Computed values

Compound; Space group; Method; Electric field gradient V_zz at La [×10²¹ V/m²]; η of the EFG at La; Size of the La NMR quadrupolar coupling C_Q [MHz]; Highest La NQR frequency [MHz]
cubic La₄CoGa₁₂; Im3̄m; r2SCAN meta-GGA; 5.56; 0.02; 27.7; 5.93